Calculations on C4H4Cl6Ga2N2 (space group P2_1/c, monoclinic) with r2SCAN+rVV10 yield a Ga 4s electron count per atom (filled states) of 0.8, an occupied Ga 4s band centre relative to the VBM of -7.40 eV, a Ga 4p electron count per atom (filled states) of 0.9, an occupied Ga 4p band centre relative to the VBM of -2.35 eV, a C 2p electron count per atom (filled states) of 2.7 and an occupied C 2p band centre relative to the VBM of -5.24 eV.

Calculations on AlF5LiNa (space group C2/c, monoclinic) with HSE06 yield a computed bandgap of 9.4 eV.

Calculations on Ga2Rb4S5 (space group P-1, triclinic) with r2SCAN+rVV10 yield a conduction-band effective mass at 7° from the normal to the (001) plane of 0.32 m_e, a me* at 7° from [1−10] of 0.36 m_e and a me* at 9° from [110] of 0.41 m_e.

With r2SCAN, we obtain for AgGa2Sc3 (space group P4/mmm, tetragonal) a Sc 3d electron count per atom (filled states) of 1.9, an occupied Sc 3d band centre relative to EF of -1.91 eV, an Ag 4d electron count per atom (filled states) of 9.7, an occupied Ag 4d band centre relative to EF of -5.32 eV, a Ga 4s electron count per atom (filled states) of 1.2 and an occupied Ga 4s band centre relative to EF of -6.72 eV.

With r2SCAN, we obtain for ZrRuGa (space group P-62m) a R at λ = 450 nm of 51 %, a R at λ = 550 nm of 49 %, a R at λ = 633 nm of 45 % and a R at λ = 650 nm of 44 %.

Calculations on F2O6PtS2 (space group P-3, trigonal) with r2SCAN+rVV10 yield a K/G of 1.89, a longitudinal wave speed cL of 3.07 km/s, a sound velocity vT (shear mode) of 1.71 km/s, a Debye velocity of 1.90 km/s, a characteristic Debye temperature Θ of 237 K and a κ_min of 0.63 W m-1 K-1.

Calculations on Br9TeW (space group P2_1/m, monoclinic) with r2SCAN+U+rVV10 yield an effective mass of electrons along the crystallographic b axis of 2.0 m_e, a conduction-band effective mass at 19° from the normal to the (001) plane of 5.8 m_e and an electron effective mass along a direction 19° from [100] of 34 m_e.

With r2SCAN, we obtain for Al5Ga2Sc4 (space group P2/m, monoclinic) a plasma energy ħω_p of 3.50 eV, a Fermi-surface rms average of vF of 4.18 ×10⁵ m/s, a ρ0λ product of 18.1 ×10⁻¹⁶ Ω m², a lowest plasma frequency ωp of 2.98 eV, a largest principal plasma frequency of 4.19 eV and a ρλ product along the best axis of 14.0 ×10⁻¹⁶ Ω m².

With r2SCAN, we obtain for Ta2NiRu5B2 (space group P4/mbm) a minimum Ru–B interatomic distance of 2.16 Å, a minimum Ni–Ru interatomic distance of 2.54 Å and a minimum Ta–B interatomic distance of 2.55 Å.

Calculations on Cu3S3Sc (space group R-3, rhombohedral) with HSE06 yield a computed lowest direct bandgap of 2.20 eV and a bandgap calculated with spin–orbit coupling (SOC) of 1.94 eV. In the lab, Cu3S3Sc (trigonal, P-3) shows a band gap of 1.86 eV (thermal gap from conductivity).

With r2SCAN, we obtain for BaNiRuP2 (space group I-4m2) a compression modulus of 86 GPa.

Calculations on Au5Sb2Sn2 (space group C2/m, monoclinic) with r2SCAN+rVV10 yield an electronic DOS at the Fermi energy of 0.35 per eV per atom.

Calculations on C8H8BrNO2 (space group P21) with r2SCAN+rVV10 yield an electron DOS effective mass of 7.9 m_e, a conduction band effective density of states Nc at 300 K of 5.6e+20 cm⁻³, an E_CB2 − E_CB1 of 0.00 eV, an effective hole mass of 15 m_e, a hole density-of-states effective mass of 13 m_e and an effective DOS Nv (T = 300 K) of 1.2e+21 cm⁻³.

With r2SCAN, we obtain for Au2Co3Ta2 (space group R-3m, rhombohedral) an E_f of -0.1 eV per atom.

With r2SCAN+rVV10, we obtain for C4H7GaO8 (space group Ibam, orthorhombic) a conduction-band effective mass of 5.90 m_e.

Calculations on GaPTa4 (space group P4/mcc, tetragonal) with r2SCAN yield a real permittivity ε′ at 633 nm of 5.4 and an imaginary part of the dielectric function at 633 nm of 28.

With r2SCAN+U, we obtain for CrNi2O24P6V3 (space group P1, triclinic) an effective mass of holes at 11° to the c-axis of 4.7 m_e and a hole mass 16° off the bc-plane normal of 22 m_e.

Calculations on Au3TiZn5 (space group P6_3/mcm, hexagonal) with r2SCAN yield an electric field gradient Vzz at Ti of -2.12 ×10²¹ V/m², a η of the EFG at Ti of 0.00, an absolute value of the nuclear quadrupole coupling constant of titanium of 12.6 MHz and a highest NQR transition frequency for Ti of 2.71 MHz.

Calculations on C3Ca3N3Rh (space group P6_3/m, hexagonal) with r2SCAN yield a conduction-band effective mass parallel to the ab plane of 0.64 m_e and an electron mass parallel to the c-axis of 1.6 m_e.

With r2SCAN, we obtain for the 237Np Mössbauer spectrum of Tl2PbNpF8 (space group I-4m2) a Np IS vs. NpAl2 of -4 mm/s.

With r2SCAN, we obtain for Cu3PSe3S (space group Cm) a K/G of 2.40, a longitudinal wave speed cL of 4.76 km/s, a sound velocity vT (shear mode) of 2.46 km/s, a Debye velocity of 2.76 km/s, a characteristic Debye temperature Θ of 305 K and a κ_min of 0.74 W m-1 K-1.

With r2SCAN+rVV10 shifted to the HSE06 gap, we obtain for As4GeMg3Rb2 (space group C222, orthorhombic) an a-axis refractive index at 589 nm of 2.85, a nb(589 nm) of 2.58 and a RI at 589 nm (along c) of 2.80.

With r2SCAN+U, we obtain for MgInPuCl6 (space group P-31c) a Cl 3p electron count per atom (filled states) of 5.5 and an occupied Cl 3p band centre relative to the VBM of -2.84 eV.

Calculations on Ga5Sc (space group Cmmm, orthorhombic) with r2SCAN yield an E_f of -0.2 eV per atom.

With r2SCAN, we obtain for Ga5Ni2Y4 (space group P2/m, monoclinic) a plasma energy ħω_p of 3.99 eV, a Fermi-surface rms average of vF of 4.45 ×10⁵ m/s, a ρ0λ product of 14.9 ×10⁻¹⁶ Ω m², a lowest plasma frequency ωp of 2.91 eV, a largest principal plasma frequency of 5.40 eV and a ρλ product along the best axis of 8.97 ×10⁻¹⁶ Ω m².

With r2SCAN + SOC, we obtain for C1b MnNiSb a spin part of the magnetisation of 0.92 T. Experiment gives MnNiSb (F-43m) a saturation magnetisation of 0.892 T (Heusler).

Calculations on Bi2ClLuO4 (space group P4/mmm, tetragonal) with r2SCAN yield an avg. Bader charge (Lu) of 2.27 e, an avg. Bader charge (Bi) of 1.89 e, an avg. Bader charge (O) of -1.32 e and an avg. Bader charge (Cl) of -0.78 e.

With r2SCAN, we obtain for Eu2IrLiO6 (space group P2_1/c, monoclinic) an optical absorption per unit volume of a small spherical particle in water between 400 and 700 nm of 13 μm²/μm³ and an optical absorption per unit volume of a small spherical particle in water between 700 and 1350 nm of 8.6 μm²/μm³.

Calculations on Cl8CsMn2Sn (space group P-3, trigonal) with r2SCAN+U+rVV10 yield a valence-band hole effective mass within the ab plane of 18 m_e and a mh* along c of 9.3 m_e.

Calculations on C8H6ClF3N2O4 (space group P-1, triclinic) with r2SCAN+rVV10 yield an elastic tensor component C45 of 0.2 GPa, an elastic tensor component C46 of 0.0 GPa and an elastic tensor component C56 of 1.0 GPa.

With r2SCAN+rVV10, we obtain for Rb2KPaI8 (space group P-1) an occupied Pa 5f band centre relative to the VBM of -1.47 eV, an I 5p electron count per atom (filled states) of 5.3 and an occupied I 5p band centre relative to the VBM of -1.49 eV.

With r2SCAN+U, we obtain for CoO16P4V3 (space group P1, triclinic) a computed V(∂Eg^dir/∂V) of -3.18 eV, a logarithmic derivative of the magnetic moment with respect to volume of 0.04 and a bulk modulus of 54.9 GPa.